Calculated properties

According to DFT (PBEsol), the (100) surface of K2NiF4-type distrontium ruthenate (7.7-Å-thick slab) has a calculated energy gap of 0.0 eV.
According to DFT-LDA, Al5P3Sb2 (Imm2) has a calculated minimum vertical band gap of 0.706 eV.
At the hybrid DFT (HSE06) level, Lu substituting for Sr in SrCaN4 (C2) (1 in 4) shows an energy of substitution of -0.6 eV.
According to rMS-RPBEl, Sb2SSe2 (C2/m) has a median of the optical transition energies of 2.313 eV.
At the HISS level, IrCu3 (P6_3/mmc) shows a density of electronic states g(E) within roughly 0.2 eV on either side of the Fermi level of 0.441 states/eV per atom.
According to LAK, neutral Va_Zr (8-fold site) in Zr10Ga3Sb3 (P-62m) (32-atom supercell, referenced to the pure elements) (remark: doubtful: it includes the strain energy of another functional's geometry) has a defect formation enthalpy ΔH_f of 1.7 eV.
According to DFT (r2SCAN), a neutral O vacancy (next to 1 Bi and 1 Sc) in ScBiO3 (P-1) (30-atom cell) has an average outward relaxation of the first-neighbor shell around the defect of 0.037 angstrom and a maximum host-atom displacement Δr_max of 0.545 angstrom.
At the DFT (PBEsol) level, Y3CTe (Cmcm) shows a frequency of the lowest Γ-point optical mode (negative values denote imaginary frequencies) of 78.69 cm-1.